Computed values

hcp Tb (space group P63/mmc)
functional: r2SCAN+rVV10
remark: 4f moments left out
spin moment of Tb: 0.21 μB
lab value: ordered moment = 9.5 μB (hcp, for Tb, neutron diffraction)